DFT results

We ran r2SCAN on Ni2Pd2Au in P-3m1 and found that its shear modulus is 58 GPa and its Young's modulus is 156 GPa.